collision-limit rate theory on r2SCAN-D4//ωB97X-D3(BJ) run on the gas-phase ligand exchange AlF3 + GeH4 → AlHF2 + GeH3F (remark: not checked against measurements; no saddle was found, and the real rate may be far lower) finished: log10 of an upper limit on the rate constant (cm³ molecule⁻¹ s⁻¹) at 100 °C in the high-pressure limit = -24.4, log10 of an upper limit on the rate constant (cm³ molecule⁻¹ s⁻¹) at 200 °C in the high-pressure limit = -20.9, log10 of an upper limit on the rate constant (cm³ molecule⁻¹ s⁻¹) at 300 °C in the high-pressure limit = -18.7, log10 of an upper limit on the rate constant (cm³ molecule⁻¹ s⁻¹) at 400 °C in the high-pressure limit = -17.1
collision-limit rate theory on ωB97M-V//ωB97X-D3(BJ) run on the gas-phase ligand exchange Hf(CH3)3F + Al(CH3)3 → Hf(CH3)4 + Al(CH3)2F (remark: not checked against measurements; no saddle was found, and the real rate may be far lower) finished: log10 of an upper limit on the rate constant (cm³ molecule⁻¹ s⁻¹) at 100 °C in the high-pressure limit = -15.4, log10 of an upper limit on the rate constant (cm³ molecule⁻¹ s⁻¹) at 200 °C in the high-pressure limit = -14.1, log10 of an upper limit on the rate constant (cm³ molecule⁻¹ s⁻¹) at 300 °C in the high-pressure limit = -13.3, log10 of an upper limit on the rate constant (cm³ molecule⁻¹ s⁻¹) at 400 °C in the high-pressure limit = -12.7
collision-limit rate theory on PBE0-D3(BJ)//ωB97X-D3(BJ) run on ligand redistribution CuI(g) + Al(CH3)2Cl(g) → CuCl(g) + Al(CH3)2I(g) (remark: not checked against measurements; no saddle was found, and the real rate may be far lower; the pair may be trapped as a complex) finished: log10 of an upper limit on the rate constant (cm³ molecule⁻¹ s⁻¹) at 100 °C in the high-pressure limit = -17.3, log10 of an upper limit on the rate constant (cm³ molecule⁻¹ s⁻¹) at 200 °C in the high-pressure limit = -15.6, log10 of an upper limit on the rate constant (cm³ molecule⁻¹ s⁻¹) at 300 °C in the high-pressure limit = -14.5, log10 of an upper limit on the rate constant (cm³ molecule⁻¹ s⁻¹) at 400 °C in the high-pressure limit = -13.7
collision-limit rate theory on CCSD(T)//ωB97X-D3(BJ) run on gas-phase reaction In(NH2)2Cl + NH3 → In(NH2)3 + HCl (remark: the same calculation in ωB97M-V missed its lab check on rates; no saddle was found, and the real rate may be far lower) finished: log10 of an upper limit on the rate constant (cm³ molecule⁻¹ s⁻¹) at 100 °C in the high-pressure limit = -25.0, log10 of an upper limit on the rate constant (cm³ molecule⁻¹ s⁻¹) at 200 °C in the high-pressure limit = -21.7, log10 of an upper limit on the rate constant (cm³ molecule⁻¹ s⁻¹) at 300 °C in the high-pressure limit = -19.5, log10 of an upper limit on the rate constant (cm³ molecule⁻¹ s⁻¹) at 400 °C in the high-pressure limit = -17.9
collision-limit rate theory on ωB97M-V//ωB97X-D3(BJ) run on gas-phase ligand exchange Zr(N(CH3)2)4 + Zn(C2H5)2 → Zr(N(CH3)2)3(C2H5) + Zn(N(CH3)2)(C2H5) (remark: not checked against measurements; no saddle was found, and the real rate may be far lower) finished: log10 of an upper limit on the rate constant (cm³ molecule⁻¹ s⁻¹) at 100 °C in the high-pressure limit = -18.9, log10 of an upper limit on the rate constant (cm³ molecule⁻¹ s⁻¹) at 200 °C in the high-pressure limit = -16.7, log10 of an upper limit on the rate constant (cm³ molecule⁻¹ s⁻¹) at 300 °C in the high-pressure limit = -15.2, log10 of an upper limit on the rate constant (cm³ molecule⁻¹ s⁻¹) at 400 °C in the high-pressure limit = -14.2
collision-limit rate theory on PBE0-D3(BJ)//ωB97X-D3(BJ) run on ligand redistribution Ta(CH3)2F3(g) + Al(CH3)3(g) → Ta(CH3)3F2(g) + Al(CH3)2F(g) (remark: not checked against measurements; no saddle was found, and the real rate may be far lower) finished: log10 of an upper limit on the rate constant (cm³ molecule⁻¹ s⁻¹) at 100 °C in the high-pressure limit = -9.5, log10 of an upper limit on the rate constant (cm³ molecule⁻¹ s⁻¹) at 200 °C in the high-pressure limit = -9.5, log10 of an upper limit on the rate constant (cm³ molecule⁻¹ s⁻¹) at 300 °C in the high-pressure limit = -9.5, log10 of an upper limit on the rate constant (cm³ molecule⁻¹ s⁻¹) at 400 °C in the high-pressure limit = -9.4
collision-limit rate theory on ωB97M-V//ωB97X-D3(BJ) run on ligand redistribution TaH2F3(g) + BH3(g) → TaH3F2(g) + BH2F(g) (remark: not checked against measurements; no saddle was found, and the real rate may be far lower; the pair may be trapped as a complex) finished: log10 of an upper limit on the rate constant (cm³ molecule⁻¹ s⁻¹) at 100 °C in the high-pressure limit = -11.1, log10 of an upper limit on the rate constant (cm³ molecule⁻¹ s⁻¹) at 200 °C in the high-pressure limit = -10.5, log10 of an upper limit on the rate constant (cm³ molecule⁻¹ s⁻¹) at 300 °C in the high-pressure limit = -10.2, log10 of an upper limit on the rate constant (cm³ molecule⁻¹ s⁻¹) at 400 °C in the high-pressure limit = -9.9
collision-limit rate theory on r2SCAN-D4//ωB97X-D3(BJ) run on the gas-phase protolysis Co(acac)2 + HN(CH3)2 → Co(N(CH3)2)(acac) + Hacac, Hacac: acetylacetone (enol), acac: acetylacetonate (remark: the same calculation in ωB97M-V missed its lab check on rates; no saddle was found, and the real rate may be far lower) finished: log10 of an upper limit on the rate constant (cm³ molecule⁻¹ s⁻¹) at 100 °C in the high-pressure limit = -27.0, log10 of an upper limit on the rate constant (cm³ molecule⁻¹ s⁻¹) at 200 °C in the high-pressure limit = -22.9, log10 of an upper limit on the rate constant (cm³ molecule⁻¹ s⁻¹) at 300 °C in the high-pressure limit = -20.3, log10 of an upper limit on the rate constant (cm³ molecule⁻¹ s⁻¹) at 400 °C in the high-pressure limit = -18.4
collision-limit rate theory on PW6B95-D3(BJ)//ωB97X-D3(BJ) run on the gas-phase protolysis ReCl5 + HCOOH → Re(HCOO)Cl4 + HCl (remark: the same calculation in ωB97M-V missed its lab check on rates; no saddle was found, and the real rate may be far lower; strong spin-orbit coupling is left out) finished: log10 of an upper limit on the rate constant (cm³ molecule⁻¹ s⁻¹) at 100 °C in the high-pressure limit = -11.4, log10 of an upper limit on the rate constant (cm³ molecule⁻¹ s⁻¹) at 200 °C in the high-pressure limit = -11.2, log10 of an upper limit on the rate constant (cm³ molecule⁻¹ s⁻¹) at 300 °C in the high-pressure limit = -11.1, log10 of an upper limit on the rate constant (cm³ molecule⁻¹ s⁻¹) at 400 °C in the high-pressure limit = -11.0